Computed values

Calculations on Mo3W5 (space group I-4m2) with r2SCAN yield a density of 15.84 g/cm³, a mean distance to the nearest neighbour of 2.738 Å, a lattice constant a of 4.475 Å, a lattice constant c of 12.63 Å and a mean distance from the Mo site to its 8 nearest neighbours of 2.738 Å.
Calculations on KNbSe3 (space group Amm2) with PBEsol yield a lowest optical phonon at the zone centre (negative if imaginary) of 47.83 cm⁻¹.
With PET-MAD-S 1.6 (machine-learned potential), we obtain for orthorhombic vanadium carbide (V$_{4}$C$_{3}$) (space group No. 65) a volume of 9.8 Å³/atom.
Calculations on orthorhombic francium potassium chloride (FrK$_{3}$Cl$_{4}$) (space group No. 65) with HISS+SOC yield a lowest optical phonon at the zone centre (negative if imaginary) of 42.35 cm⁻¹.
Calculations on rhombohedral yttrium cobalt nickel selenide (Y$_{2}$CoNiSe$_{6}$) (space group No. 148) with PET-OMat-S (machine-learned potential) yield an elastic constant C44 of 19.88 GPa, a highest zone-centre vibration of the computed cell of 213.3 cm⁻¹, a Poisson's ratio (Hill average) of 0.360, a longitudinal speed of sound in a polycrystal of 4.252 km/s, a transverse speed of sound in a polycrystal of 1.986 km/s and an elastic Debye temperature of 245.2 K.
With QSGW, we obtain for tetragonal sodium lithium magnesium selenide (NaLiMgSe$_{2}$) (space group No. 119) a calculated smallest direct gap of 4.204 eV.
Calculations on tetragonal Na$_{2}$BaSiS$_{4}$ (space group No. 121) with PBEsol (remark: without LO-TO splitting) yield a top optical phonon of 498 cm-1.
Calculations on trigonal yttrium scandium gallium nitride (YScGaN$_{3}$) (space group No. 156) (+1.5% [1$\bar{1}$00] uniaxial strain, lateral dimensions fixed) with LDA yield an energy relative to the unstrained cell of 2.552 meV/atom and a uniaxial stress, positive in tension of 5.249 GPa.
Calculations on rhombohedral Cd$_{2}$Zn$_{3}$S$_{4}$Se (space group No. 160) with Stillinger-Weber (force field) yield a lowest optical phonon at the zone centre (negative if imaginary) of 49.97 cm⁻¹.
With r2SCAN, we obtain for Sc3MgO (space group Pm-3m) a density of states within about 0.2 eV of the Fermi level of 0.520 states/eV per atom, a Drude plasma energy (mean over directions) of 2.843 eV and a resistivity times mean free path, ρλ (mean over directions) of 20.27 10⁻¹⁶ Ω m².
With r2SCAN, we obtain for BaSrSnGe (space group Amm2) a volume of 34.3 Å³/atom.
Calculations on tetragonal BeCdGe$_{2}$As$_{4}$ (space group No. 82) with HSE06 yield an energy of formation of -0.17 eV/atom.
With WC, we obtain for trigonal calcium copper zinc phosphide (Ca$_{3}$Cu$_{2}$Zn$_{2}$P$_{4}$) (space group No. 164) (-4.5% [0001] uniaxial strain) a lowest optical phonon at the zone centre (negative if imaginary) of 76.99 cm⁻¹.
With r2SCAN, we obtain for Ti2AlN (space group P63/mmc) (+1.12% shear strain between [0001] and [11-20]) an electron-phonon coupling constant λ of 0.281 and an electrons' mean free path at 300 K of 8.088 nm.
With PBEsol, we obtain for orthorhombic Al$_{2}$PSb (space group No. 26) a volume of 24.5 Å³/atom.
With rVV10, we obtain for rhombohedral RaSrSTe (space group No. 160) a mean electron mass of 0.41 m_e.